Simulation summary

compound; symmetry; system; theory; remark; result
CsAgS; P4/nmm, No. 129; -; revTPSS; doubtful; hole effective mass (harmonic mean over directions) 0.839 m0
TaVNi6; Cmmm, No. 65; ε_[100] = +2%, uniaxial; HISS; -; theoretical band-gap energy 0.00 eV